{"formula": "MgNbO₃F", "sg": "Pc, #7", "xc": "r2SCAN meta-GGA", "incompressibility [GPa]": 131}
{"formula": "CsZn₂(BO₃)F₂", "sg": "P321, #150", "xc": "r2SCAN+rVV10", "incompressibility [GPa]": 33}
{"formula": "BiMg2AlO6", "sg": "R3", "xc": "r2SCAN meta-GGA", "incompressibility [GPa]": 161}
{"formula": "Ag₂HgO₂", "sg": "P4₃2₁2, #96", "xc": "r2SCAN+rVV10", "incompressibility [GPa]": 65}
{"formula": "LiAlS₂", "sg": "Pna2₁, #33", "xc": "DFT (PBE)", "incompressibility [GPa]": 45}
{"formula": "NiPdAs", "sg": "P-62m", "xc": "r2SCAN meta-GGA", "incompressibility [GPa]": 166}
{"formula": "Eu₂Si₂O₇", "sg": "C2/m, #12", "xc": "r2SCAN meta-GGA", "incompressibility [GPa]": 134}
{"formula": "CdPd₂Te₃", "sg": "P3̄m1, #164", "xc": "r2SCAN+rVV10", "incompressibility [GPa]": 60}